Simulation summary

Cu(111) with adsorbed NH and no other surface species or termination layer, not dissociated, surface concentration 1.14E14 cm-2 by rev-vdW-DF2 → shortest N_ads–Cu_surf bond distance 1.90 Å